Computed values

[ωB97X-D3(BJ)] gaseous MoF5Cl⁻, doublet, anion of: chloropentafluoromolybdenum: shortest Mo–F bond length (central atom to ligand) = 1.844 Å, max. central atom-ligand distance d(Mo-F) = 1.896 Å, Mo–Cl interatomic distance = 2.359 Å, smallest ∠(Cl–Mo–F) = 90 degrees, maximum bond angle θ(Cl-Mo-F) = 180 degrees, narrowest F–Mo–F angle = 89 degrees
[rev-vdW-DF2] CCHCHCHCCC adsorbed on the Mo(110) surface: Bader net charge Q_ads = -2.67 e, adsorbate-induced work function change, one adsorbate per 1.12 nm² = -0.32 eV, wavenumber of the stiffest harmonic adsorbate mode = 3051 cm^-1
[PBEsol on r2SCAN+rVV10 geometries] a free-standing (112) film of 6 cation layers cut from anatase (I41/amd) TiO2, with 1 × (O replaced by 2 Cl) on each face per 29 Å² cell (remark: not checked against measurements; these methods wrongly put other TiO2 phases below rutile): energy relative to the bulk rutile (P42/mnm) phase and free HCl and H2O at 0 K = 78.4 meV per cation, energy of the parent bulk crystal relative to bulk rutile (P42/mnm) = -63.4 meV per cation
[r2SCAN molecular dynamics] (2×1)-reconstructed Si(100) surface with each dimer bearing one H and one OH, the latter always on the same side of the row, and then 3.4 × 10¹⁴ cm⁻² of F put in place of OH, recoil ejection of F from the surface, kick along the outward normal to the F atom, which has 1 F-Si bond to the surface and is outermost, 1.18 nm² cell at 0 K (remark: this method missed its lab check on differences between elements' cohesive energies; from the kinematics of one elastic head-on hit from behind, so not a sputtering threshold): kinematic minimum of the He ion energy for producing the threshold recoil = 11.7 eV, kinematic minimum of the Ne ion energy for producing the threshold recoil = 6.71 eV, kinematic minimum of the Ar ion energy for producing the threshold recoil = 7.67 eV, kinematic minimum of the Kr ion energy for producing the threshold recoil = 11.1 eV, kinematic minimum of the Xe ion energy for producing the threshold recoil = 15.2 eV, threshold incident electron energy E_th for knock-on ejection = 55.1 keV
[PBE0-D3(BJ)//ωB97X-D3(BJ)] gas-phase dissociation Ta(NtBu)H3 → Ta(NtBu)H2 + H (remark: not checked against measurements): BDE(0 K) = 3.29 eV
[r2SCAN+rVV10] hydrogen-covered germanium (001) 2×1 surface, reaction Si (second layer) + Ge (top layer) → Si (top layer) + Ge (second layer) (direct exchange between the top two layers; the two bonded atoms swap places directly, with no adatom or vacancy to help), 2.56 nm² cell (remark: not checked against measurements): Δ_rE = -0.13 eV
[PBE0-D3(BJ)/SMD//B3LYP-D4] aqueous cleavage of the As-O bond of As(OH)2-OAs(OH)2 (a cluster model of the native oxide of a III-V compound of As) by F⁻, 3 further explicit waters, etchant at 1 mol/L, associative path (remark: this method missed its lab check): Gibbs energy of activation at 25 °C taken as the largest increase from the reactants or any preceding minimum = 62.0 kJ mol⁻¹, lg(k/s⁻¹) per bond from Eyring theory at 25 °C and c(etchant) = 1 mol/L = 1.9
[transition-state theory on ωB97M-V//r2SCAN+rVV10] amorphous Al2O3 with 7.2 OH per nm², carrying the product of Mo(cht)(CO)3 → Mo(cht)(CO)2* + CO, reaction Mo(cht)(CO)2* + H2 → Mo(cht)(CO)(H2)* + CO, 1.11 nm² cell, gas at 10 Pa (remark: not checked against measurements; one patch of a glass that a learned potential made; the ligand could probably leave far faster unaided; the slab has a lower form): log10 of the net rate per site in s⁻¹ at 150 °C, ignoring competing reactions = -12.2, log10 of the net rate per site in s⁻¹ at 250 °C, ignoring competing reactions = -8.9, log10 of the net rate per site in s⁻¹ at 350 °C, ignoring competing reactions = -6.6, log10 of the net rate per site in s⁻¹ at 450 °C, ignoring competing reactions = -4.9
[DFT (r2SCAN)] Sb-substituted 3C-SiC (F-43m, 1.56% of the Si sublattice, dopant concentration 7.6×10²⁰ cm⁻³), periodic array of neutral dopants, at the undoped r2SCAN lattice, no spin-orbit coupling (remark: not checked against measurements): shift of the valence band maximum on doping, referenced to the host atomic cores = -0.031 eV, Bloch character retained by the valence band edge = 99 %, Sb contribution to the valence band maximum = 0.5 %, energy shift of the bottom of the conduction band on doping, with the cores of the host atoms lined up = -0.046 eV, band-unfolding weight of the CBM state = 99 %, proportion of the CBM wavefunction residing on Sb = 4.6 %
[r2SCAN+rVV10] t-Hf₀.₅Zr₀.₅O₂:Sr (P42/nmc) with 6.25% Sr on the cation sublattice and 3.12% charge-compensating V_O on the O sublattice, clamped to the polar phase's (001) plane at -2% biaxial strain, in its own lowest orientation, one quasi-random Hf15Zr15Sr2O62 cell (remark: the tetragonal cell is distorted, and is tetragonal only on average): cell volume per cation = 33.32 Å3, average in-plane stress (positive = tensile, negative = compressive) = -5.5 GPa
[ωB97M-V//r2SCAN+rVV10] bare β-phase Ga₂O₃ (010) surface, reaction MoO2Cl2 → MoO2Cl* + Cl* (dissociative adsorption), 1.37 nm² cell (remark: not checked against measurements): reactant adsorption energy (negative if bound) = -3.24 eV, reaction energy relative to the separated reactants = -3.43 eV, energy of the product at the best site found, relative to the separated reactants = -4.62 eV
[r2SCAN ΔSCF on r2SCAN+rVV10 geometries] hydroxylated (1̄11) surface of monoclinic ZrO₂ with 4.5 bridging OH groups per nm², O atom (in C9H17N2O3Zr; bonded to 2 O) of the adsorbed product of the step O-Zr(C5H5)(NMe2)2* + O3 → O-Zr(NMe2)2(C5H5O3)* (earlier: ZrCp(NMe2)3 binds at O-H and loses NMe2 as HNMe2), coverage 0.75 per nm² (remark: its lab check passed, but had no case like this; the product may have lower forms): O 1s initial-state shift vs. the substrate line = 3.44 eV
[r2SCAN-D4//ωB97X-D3(BJ)] reaction GeF₂I₂(g) → GeFI₂(g) + F(g) (remark: not checked against measurements): BDE(0 K) = 4.85 eV
[transition-state theory on r2SCAN+rVV10] non-crystalline HfO₂ with 6.7 surface OH groups per square nanometer, reaction O-H* + HfCp(NMe2)3 → O-Hf(C5H5)(NMe2)2* + HNMe2 (HfCp(NMe2)3 = (cyclopentadienyl)tris(dimethylamido)hafnium) at a full inhibitor layer of methanesulfonic acid (bound by MeSO3H + OH* → CH3SO3* + H2O; 4.2 per nm²), less one molecule per cell,, 1.19 nm² cell, gas at 10 Pa (remark: not checked against measurements; a spectator ligand has slipped on or left its metal; an unconfirmed saddle; one patch of a glass that a learned potential made; the reference layer relaxed to a lower form; with estimated vibrations): log10 of the net rate per site in s⁻¹ at 150 °C, ignoring competing reactions = -16.9, log10 of the net rate per site in s⁻¹ at 250 °C, ignoring competing reactions = -15.1, log10 of the net rate per site in s⁻¹ at 350 °C, ignoring competing reactions = -13.9
[DFT (r2SCAN)] amorphous In-Ga-Zn oxide (In:Ga:Zn = 2:1:1), O atom (bonded to 2 In, 1 Ga and 1 Zn; 2.95 Å from the defect) at interstitial H (charge -1; as H on metal; nearest metals In at 1.8 Å, In at 1.9 Å, Ga at 2.8 Å, In at 3.4 Å and Ga at 3.5 Å) (remark: such values missed their lab check; a learned potential made the glass; usually not the lowest form at this charge): electric quadrupole coupling constant C_Q of the O-17 nucleus = -2.03 MHz, η_Q = 0.57
[PBE0-D3(BJ)//ωB97X-D3(BJ)] gas-phase ion-pair formation e⁻ + iPrNH2 → CH3CHNH2⁺ + CH3⁻ + e⁻, parent molecule: isopropylamine (remark: not checked against measurements): thermochemical threshold at 0 K = 9.16 eV